When adsorbed CH3O on Ru(10-15) bearing 1.2 preadsorbed 2,4-dimethylpentadienyl (dmpd) groups per nm² (1.69 nm² cell, dmpd: 2,4-dimethylpentadienyl) is calculated with RPBE//rev-vdW-DF2 (remark: the same calculation in rev-vdW-DF2 missed its lab check on clean surfaces; the clean surface's cell may differ in width), the change in adsorption energy from the clean surface (positive if weaker) is 0.18 eV.